O-substituted TiN(100) (11.2 O per nm² on N sites), initially bare, recoil ejection of TiO from the surface, kick along the outward normal to the group TiO as a whole with ligands that it shared with its neighbours, which has 4 Ti-O and 3 O-Ti bonds to the surface and whose Ti lies 0.88 Å below the highest atom, 0.71 nm² cell at 0 K, one trajectory after a recoil of 7.328 eV, the departing fragment being the kicked atoms with any ligands that hung on them, less any that have broken away; r2SCAN molecular dynamics; elevation gain of the departing fragment at 12.82 fs 0.58 angstrom; elevation gain of the departing fragment at 25.28 fs 1.06 angstrom; elevation gain of the departing fragment at 41.71 fs 1.56 angstrom; elevation gain of the departing fragment at 63.97 fs 2.04 angstrom; elevation gain of the departing fragment at 111.15 fs 2.52 angstrom; elevation gain of the departing fragment at 167.29 fs 3.01 angstrom